Computed values

Q: What does HSE06 on r2SCAN+rVV10 geometries give for a freestanding Hf0.5Zr0.5O2 membrane with (101) faces and 8 cation layers, derived from the polar oIII polymorph (Pca2_1) (polar axis c, Hf and Zr in alternate planes, with 1 × (O replaced by N on the positive face and H⁺ added on the negative face) per 37 Å² cell) (remark: not checked against measurements; sensitive to the arrangement of H)?
A: The vacuum level offset ΔE_vac (positive polar face minus negative polar face) is 0.46 eV and the Δ(E_vac − E_VBM) relative to the bare film (bulk VBM, mean of the two faces) is -0.45 eV.

Q: What does r2SCAN on r2SCAN+rVV10 geometries give for a Cl atom (bonded to Al) of intact adsorbed AlCl3 on α-cristobalite SiO2(101) with 4.9 Q³ silanols/nm² (adsorbate coverage of 0.61 per nm²)?
A: The Q_Bader of Cl (ground state) is -0.80 e, the Cl Bader charge (core-hole state, incl. hole charge) is 0.05 e and the increase in the adsorbate's Bader electron population with the core hole (an overestimate of the charge transfer) is 0.06.

Task: estimate the ωB97M-V//ωB97X-D3(BJ) result for the product complex for the gas-phase protonolysis reaction Co(CH2CHCH2)(CO)3 + HCl → CoCl(CO)3 + CH3CHCH2 (2S+1 = 1) (remark: not checked against measurements).
Answer: relative enthalpy ΔH at 298 K (isolated reactants taken as zero) -75.4 kJ/mol

Q: What does HSE06 give for O interstitial near the amorphous HfO2/amorphous InGaZn4O7 interface (host a-HfO2, depth from interface 1: 1.2 Å, bonded neighbors: 2 O at q = +2, 2 Hf and 1 Zn at q = -2) (remark: one site in one model; the glass itself may hold the carrier; includes a wider rearrangement of the stack; the defect moves or rebonds away from this site; this method missed its lab check)?
A: The trap energy ET − EV for the 0/-2 transition, with respect to the a-InGaZn4O7 valence band is 1.95 eV, the thermodynamic transition level (0/-2), energy below the conduction band minimum of amorphous InGaZn4O7 is 0.52 eV, the trap energy ET − EV for the 0/-2 transition, with respect to the a-HfO2 valence band is 1.69 eV and the thermodynamic transition level (0/-2), energy below the conduction band minimum of amorphous HfO2 is 3.87 eV.

Task: estimate the transition-state theory on r2SCAN+rVV10 result for the reaction Si-O + H2O → Si-OH + H-O of one molecule with one Si-O bond in borophosphosilicate glass with three B and two P to 14 Si (modelled as Si28B6P4O75) (at one 1.62 Å bond picked as typical, with the attacked Si bonded to 4 O, and the leaving O to 2 Si at an angle of 143° to the bond) (remark: not checked against measurements; the glass is a bond-switching model; may be several orders of magnitude too high; rough, as the saddle's unstable mode wasn't resolved; no tunnelling or back reaction).
Answer: decadic logarithm of the rate coefficient in s⁻¹ for a molecule in the site neighbouring the bond at 25 °C -15.2 and log₁₀ k_eff (effective rate per bond in s⁻¹, equilibrium with 1 bar gas, 25 °C) -18.0

Q: What does harmonic transition-state theory on r2SCAN+rVV10//rev-vdW-DF2 give for the reaction cyclo[CH(SiH)CHCHCHCH]* → cyclo[CH(Si)CHCHCHCH]* + H* on Si-terminated hexagonal MoSi2(10-11) (remark: the same calculation in rev-vdW-DF2 missed its lab check on barriers)?
A: The log10 kf(200 °C) in s⁻¹ is 11.8, the log10 kf(300 °C) in s⁻¹ is 12.0, the log10 kf(400 °C) in s⁻¹ is 12.1 and the log10(k_rev/s⁻¹) at 300 °C, per site at unit coverages is 6.9.

Q: What does rev-vdW-DF2 give for solid Ga(C3H9As)Cl3 (C3H9As has SMILES C[As](C)C) (2 formula units per primitive cell of the P21/m molecular crystal) (remark: this method missed its lab check on differences between like compounds; melting and decomposition are ignored; this method overstates metal-organics' vapor pressures, on average over tenfold; this functional's sublimation energies depend on the pseudopotentials)?
A: The log₁₀[p_vap(25 °C)/Pa] is -3.4, the log₁₀[p_vap(100 °C)/Pa] is 0.6, the log₁₀[p_vap(150 °C)/Pa] is 2.4, the log₁₀[p_vap(200 °C)/Pa] is 3.8 and the sublimation point at 1 Torr is 415 K.

Task: estimate the PBEsol ΔSCF on r2SCAN+rVV10 geometries result for a Cl atom (bonded to As; one of 2 alike) of intact adsorbed AsCl3 on pristine Cu(111) (adsorbate coverage of 1.14 per nm²) (remark: not checked against measurements; at best metastable, as a reacted form is lower).
Answer: ΔEB(Cl 2p3/2) relative to As-bonded Cl in AsCl3 gas with the surface's pre-adsorption work function added -2.81 eV

Q: What does r²SCAN give for As incorporated on the O sublattice in corundum (aluminum(III) oxide) (charge state +1) (remark: such values missed their lab check, which had only other elements)?
A: The Al 2p EB(defective) − EB(pristine) in the initial-state picture for an atom 2.2 Å from the defect centre is -0.06 eV, the initial-state Al 2p BE shift vs. pristine bulk (one atom at 2.3 Å from the defect center, lower-valued of 2 distinct environments there) is -0.25 eV, the initial-state Al 2p core-level binding energy shift relative to the pristine crystal for an atom 2.3 Å from the defect center (higher value of 2 inequivalent site types at that distance) is -0.14 eV, the Al 2p EB(defective) − EB(pristine) in the initial-state picture for an atom 2.7 Å from the defect centre is 0.61 eV, the Al 2p EB(defective) − EB(pristine) in the initial-state picture for an atom 3.1 Å from the defect centre is 0.64 eV and the Al 2p EB(defective) − EB(pristine) in the initial-state picture for an atom 4.3 Å from the defect centre is 0.62 eV.

Task: estimate the DD-PBE0 on r2SCAN geometries result for an extra Ru atom in amorphous SiOCN with 11% H (charge +1, Fermi level at mid-gap, mean over cells' lowest sites) (remark: not checked against measurements; the glass is a bond-switching model; this method may prefer other sites).
Answer: solution energy relative to a free Ru atom -1.57 eV

Task: estimate the r2SCAN + transition-state theory with r2SCAN vibrations result for a vacant Al site on the (111) surface of cubic L12 Al3Sc with mixed Al/Sc termination (surface reconstruction not considered) (remark: this method missed its lab check on pure metals' adatoms).
Answer: log10 of the single-defect diffusivity in cm² s⁻¹ at 300 °C -12.6, log10 [δ_sD_s (cm³/s)], 100 °C, stoichiometric compound -40.3, log10 [δ_sD_s (cm³/s)], 300 °C, stoichiometric compound -29.3 and log10 [δ_sD_s (cm³/s)], 400 °C, stoichiometric compound -26.3

Task: estimate the PBEsol ΔSCF on r2SCAN+rVV10 geometries result for an O atom (in C8H8O2Ru; bonded to C, and to Ru of the surface; one of 2 alike) of reacted tricarbonyl(1,3-cyclohexadiene)ruthenium (split into C8H8O2Ru (on Ru) and CO (on Ru)) on pristine Ru(0001) (adsorbate coverage of 0.99 per nm²) (remark: its lab check passed, but had no case like this; other products may be lower).
Answer: O 1s core-electron binding energy (CEBE) from EF on a scale anchored to one measured line 530.86 eV

Q: What does r2SCAN ΔSCF give for an O atom (neighbours Ga at 1.87 Å (which has 4 O), In at 2.15 Å (6 O), In at 2.19 Å (6 O); 3.26 Å from the defect) at an O vacancy (charge +2; the missing O was bonded to 1 In and 2 Ga; nearest metals Ga at 1.8 Å, In at 2.3 Å, Ga at 2.7 Å, Ga at 2.8 Å and In at 3.2 Å) in amorphous In-Ga-O with In:Ga = 1:1 (remark: not checked against measurements; a learned potential made the glass; includes a lasting rearrangement of the glass; without the cell's charged background, about 0.2 eV higher per unit of positive charge)?
A: The O 1s core-level binding energy shift relative to the O average in the defect-free film is -0.83 eV.

Task: estimate the r²SCAN result for B at an interstitial site in c-diindium trioxide (charge state +3).
Answer: radial distance R of the 2 nearest O atoms from B 1.47 angstrom, B–O bond-stretching force constant (2 nearest O neighbours) 11.1 eV/Å², B–O distance (3rd to 4th nearest O atoms) 1.51 angstrom, B–O stretching force constant for the 3rd to 4th nearest O atoms 7.0 eV/Å², dNN(B–In) 2.66 angstrom and B–In stretching force constant for the nearest In atom 5.3 eV/Å²

Task: estimate the RPBE result for B at the Σ3 symmetric tilt boundary with (111) boundary plane and [1-10] tilt axis in fcc Ir (0.77 nm² per solute atom) (remark: only its sign in r2SCAN was checked against measurements).
Answer: Rice-Wang change in work of separation per solute atom, solute at its most stable site on either fracture surface (negative if embrittling) -1.12 eV

Task: estimate the BEEF-vdW on rescaled rev-vdW-DF2 geometries result for B in place of one Cu atom 3.5 Å below the Al-terminated θ-CuAl2(001) surface (remark: the same calculation in rev-vdW-DF2 missed its lab check on pure metals).
Answer: substitution energy of B for Cu (B referenced to gas-phase BH3 minus 3/2 H2, Cu to solid Cu) 0.56 eV